- SnGeTi₂O₈ (space group Pmmm), uniaxial ε_[001] = +1.6%, ε⊥ = 0: DFT-PBEsol theoretical bandgap energy 1.34 eV
- ZrRuN₂ (space group R3̄m), uniaxial [112̄0] strain of +1.5%: GW (G0W0@PBEsol) theoretical bandgap energy 0.89 eV
- cupric oxide (space group P4₂/mmc), lattice fixed to that of AgO: WC theoretical bandgap energy 0.00 eV
- RbNa5S6 (space group Amm2), +1.5% biaxial strain in the (010) plane: DFT-HSE06 theoretical bandgap energy 1.91 eV
- C3Sn3N8 (space group P-6), at 10 GPa: DFT-PBEsol theoretical bandgap energy 0.27 eV
- rutile TiO2 (space group P42/mnm), -1.6% uniaxial strain along [001]: PBE+D3(BJ)-ATM theoretical bandgap energy 1.90 eV; vs measured: unstrained TiO2 (rutile, P42/mnm): band gap = 3.0 eV (bulk)
- zinc fluoride (space group Fm3̄m): GW (G0W0@PBE) theoretical bandgap energy 5.78 eV; vs measured: ZnF2 (P42/mnm): band gap = 7.0 eV
- ordered CoS₀.₅Se₀.₅ (space group C222), lattice fixed to that of Fe₂SSe: DFT-PBEsol theoretical bandgap energy 0.00 eV
- HfNi3 (space group P63/mmc): DFT-r2SCAN theoretical bandgap energy 0.00 eV
- GeSi₂O₆ (space group C222), uniaxial ε_[100] = +1.6%, ε⊥ = 0: DFT-PBE theoretical bandgap energy 4.36 eV
- HfZrSnS₆ (space group P3m1): HSE06@PBE theoretical bandgap energy 1.92 eV
- Sn2SSe (space group P4/mmm), on the lattice of Cd2SSe: DFT-PBEsol theoretical bandgap energy 0.00 eV